With PBEsol, we obtain for monoclinic nickel tungstate(001) surface in P2/c (film thickness 7.3 Å) (remark: not the ground state) a mean distance to the nearest neighbour of 1.843 Å, a distance between the film's outermost nuclei of 6.542 Å and a shortest distance between two atoms of 1.768 Å.

With PBE, we obtain for tetragonal NaGaSe2(101) surface in I4/mcm (film thickness 9.9 Å) a mean distance to the nearest neighbour of 2.542 Å, a distance between the film's outermost nuclei of 8.889 Å and a shortest distance between two atoms of 2.281 Å.

With PBE, we obtain for the (110) surface of zinc-blende GaSb in F-43m (13.2 Å film) a mean distance to the nearest neighbour of 2.679 Å, a distance between the film's outermost nuclei of 11.53 Å and a shortest distance between two atoms of 2.662 Å.

Calculations on HT-lithium cobalt oxide(11-20) surface (film thickness 7.1 Å) with PBE yield a mean distance to the nearest neighbour of 1.917 Å, a distance between the film's outermost nuclei of 5.543 Å and a shortest distance between two atoms of 1.866 Å.

Calculations on rhombohedral LiAlPI(11-20) surface in R3m (film thickness 6.3 Å) with LDA (remark: doubtful: the cells may differ in a second way, such as a distortion that only some of them made, so their differences needn't come from the stated change) yield a mean distance to the nearest neighbour of 2.343 Å, a distance between the film's outermost nuclei of 4.749 Å and a shortest distance between two atoms of 2.132 Å.

With PBE, we obtain for orthorhombic palladium monogermanide(010) surface (film thickness 3.6 Å) a mean distance to the nearest neighbour of 2.539 Å, a distance between the film's outermost nuclei of 2.695 Å and a shortest distance between two atoms of 2.539 Å.

With PBE, we obtain for tetragonal ordered Cd0.2Zn0.8S(100) surface in I-4m2 (film thickness 7.8 Å) a mean distance to the nearest neighbour of 2.325 Å, a distance between the film's outermost nuclei of 6.366 Å and a shortest distance between two atoms of 2.288 Å.

With PBEsol, we obtain for β-tin(110) surface in I41/amd (film thickness 8.2 Å) a mean distance to the nearest neighbour of 2.983 Å, a distance between the film's outermost nuclei of 6.227 Å and a shortest distance between two atoms of 2.983 Å.

Calculations on rhombohedral PdNiSi4(11-20) surface in R-3m (film thickness 5.9 Å) with PBEsol yield a mean distance to the nearest neighbour of 2.349 Å, a distance between the film's outermost nuclei of 4.197 Å and a shortest distance between two atoms of 2.294 Å.

With LDA, we obtain for trigonal GeSi3C3Sn(11-20) surface in P3m1 (film thickness 8.3 Å) a mean distance to the nearest neighbour of 1.934 Å, a distance between the film's outermost nuclei of 8.620 Å and a shortest distance between two atoms of 1.743 Å.

With PBEsol, we obtain for orthorhombic ordered In0.2Al0.8P0.6As0.4(100) surface in Imm2 (film thickness 4.0 Å) a mean distance to the nearest neighbour of 2.342 Å, a distance between the film's outermost nuclei of 2.611 Å and a shortest distance between two atoms of 2.289 Å.

Calculations on tetragonal ordered Hf0.5Zr0.5N(110) surface in P4/mmm (film thickness 4.5 Å) with PBEsol yield a mean distance to the nearest neighbour of 2.209 Å, a distance between the film's outermost nuclei of 2.368 Å and a shortest distance between two atoms of 2.174 Å.

Calculations on orthorhombic ZrNbZn2(010) surface in Amm2 (film thickness 7.9 Å) with PBE yield a mean distance to the nearest neighbour of 2.641 Å, a distance between the film's outermost nuclei of 6.318 Å and a shortest distance between two atoms of 2.483 Å.

Calculations on trigonal Sn2GeSeTe2(11-20) surface in P3m1 (film thickness 8.7 Å) with PBE yield a mean distance to the nearest neighbour of 2.805 Å, a distance between the film's outermost nuclei of 6.809 Å and a shortest distance between two atoms of 2.609 Å.

Calculations on orthorhombic Li2AgAlN2(100) surface in Pmn21 (film thickness 4.8 Å) with PBE (remark: doubtful: the cells may differ in a second way, such as a distortion that only some of them made, so their differences needn't come from the stated change) yield a mean distance to the nearest neighbour of 1.950 Å, a distance between the film's outermost nuclei of 4.767 Å and a shortest distance between two atoms of 1.802 Å.

With PBE, we obtain for the (101) surface of φ-AgIn2 in I4/mcm (8.9 Å film) a mean distance to the nearest neighbour of 2.908 Å, a distance between the film's outermost nuclei of 7.505 Å and a shortest distance between two atoms of 2.853 Å.

Calculations on tetragonal Mn2ZnAl(110) surface in P4/mmm (film thickness 5.7 Å) with PBEsol yield a mean distance to the nearest neighbour of 2.559 Å, a distance between the film's outermost nuclei of 4.052 Å and a shortest distance between two atoms of 2.535 Å.

Calculations on a (100)-oriented film of tungsten phosphide (thickness ~8 Å, Sb replacing the outermost P atoms) with PBEsol yield a mean distance to the nearest neighbour of 2.511 Å, a height between the outermost atoms of 8.824 Å and a distance from a replaced site to the nearest atom of the rest of the film of 2.878 Å.

Calculations on indium antimonide-I(110) surface (film thickness 11.5 Å) with r2SCAN yield a mean distance to the nearest neighbour of 2.827 Å, a distance between the film's outermost nuclei of 9.823 Å and a shortest distance between two atoms of 2.807 Å.

Calculations on orthorhombic Na2MnCl4(010) surface in Pbam (film thickness 12.0 Å) with PBE yield a mean distance to the nearest neighbour of 2.586 Å, a distance between the film's outermost nuclei of 10.64 Å and a shortest distance between two atoms of 2.433 Å.

With PBEsol, we obtain for trigonal tin carbide(11-20) surface in P3m1 (film thickness 7.1 Å) a mean distance to the nearest neighbour of 1.891 Å, a distance between the film's outermost nuclei of 5.908 Å and a shortest distance between two atoms of 1.303 Å.

With LDA, we obtain for rhombohedral ordered Hf0.5Ti0.5C(11-20) surface in R-3m (film thickness 4.7 Å) a mean distance to the nearest neighbour of 2.138 Å, a distance between the film's outermost nuclei of 3.065 Å and a shortest distance between two atoms of 2.099 Å.

Calculations on the (11-20) surface of Zn2SeTe in P3m1 (4.2 Å film) with PBE yield a mean distance to the nearest neighbour of 2.454 Å, a distance between the film's outermost nuclei of 2.775 Å and a shortest distance between two atoms of 2.403 Å.

With PBE, we obtain for the (11-20) surface of Si2CGe in R3m (6.9 Å film) a mean distance to the nearest neighbour of 2.008 Å, a distance between the film's outermost nuclei of 6.794 Å and a shortest distance between two atoms of 1.840 Å.

With PBE, we obtain for β-ruthenium tetraphosphide(001) surface in P-1 (film thickness 11.7 Å) a mean distance to the nearest neighbour of 2.230 Å, a distance between the film's outermost nuclei of 10.80 Å and a shortest distance between two atoms of 2.197 Å.

With PBE, we obtain for rhombohedral ordered In0.5Ga0.5P0.75As0.25(11-20) surface in R3m (film thickness 6.1 Å) a mean distance to the nearest neighbour of 2.438 Å, a distance between the film's outermost nuclei of 4.912 Å and a shortest distance between two atoms of 2.347 Å.

With r2SCAN, we obtain for orthorhombic LaAu(010) surface in Cmcm (film thickness 11.4 Å) a mean distance to the nearest neighbour of 3.134 Å, a distance between the film's outermost nuclei of 8.801 Å and a shortest distance between two atoms of 3.091 Å.

Calculations on monoclinic ordered In0.6Al0.4P0.2As0.8(010) surface in Cm (film thickness 8.4 Å) with PBE yield a mean distance to the nearest neighbour of 2.488 Å, a distance between the film's outermost nuclei of 7.029 Å and a shortest distance between two atoms of 2.343 Å.

With PBEsol, we obtain for the (010) surface of HfTaSi in Pnma (3.6 Å film) a mean distance to the nearest neighbour of 2.584 Å, a distance between the film's outermost nuclei of 1.841 Å and a shortest distance between two atoms of 2.557 Å.

With PBEsol, we obtain for monoclinic In2AlPSb2(010) surface in Cm (film thickness 4.4 Å) a mean distance to the nearest neighbour of 2.493 Å, a distance between the film's outermost nuclei of 3.121 Å and a shortest distance between two atoms of 2.329 Å.

Calculations on an ultrathin sheet of rhombohedral bismuth telluride in R-3m (thickness of 2 layers) with PBE+D3(BJ) yield a mean distance to the nearest neighbour of 3.095 Å, a height between the outermost atoms of 17.69 Å and a mean spacing of the layers of 10.14 Å.

With PBE+D3(BJ), we obtain for an ultrathin sheet of stage-2 lithiated graphite (LiC12) (1-layer-thick film) a mean distance to the nearest neighbour of 1.501 Å, a height between the outermost atoms of 3.708 Å and a lattice constant a of 4.292 Å.